Computed values

* amorphous In-Ga-Zn-O (In:Ga:Zn = 1:3:6), Ga atom (neighbours O at 1.82, 1.87, 1.92 and 2.06 Å; H at 1.71 Å; nearest metal Zn at 2.92 Å; 1.71 Å from the defect) at interstitial H (charge -1; as H on metal; nearest metals Ga at 1.7 Å, Zn at 1.8 Å, Ga at 2.2 Å, Ga at 2.6 Å and In at 3.5 Å): HSE06 ΔSCF on r2SCAN geometries (remark: not checked against measurements; a learned potential made the glass; usually not the lowest form at this charge; without the cell's charged background, about 0.2 eV higher per unit of positive charge) Ga 2p binding energy relative to the average for gallium in the defect-free film -0.40 eV
* amorphous InGaZnO4, Ga atom (neighbours O at 1.79, 1.85, 1.86 and 1.89 Å; nearest metal Zn at 2.83 Å; 3.77 Å from the defect) at interstitial H (charge +1; as a hydroxyl; nearest metals Ga at 2.4 Å, Zn at 2.4 Å, Zn at 2.5 Å, Zn at 2.8 Å and Ga at 2.9 Å): HSE06 ΔSCF on r2SCAN geometries (remark: not checked against measurements; a learned potential made the glass; without the cell's charged background, about 0.2 eV higher per unit of positive charge) Ga 2p binding energy relative to the average for gallium in the defect-free film 0.42 eV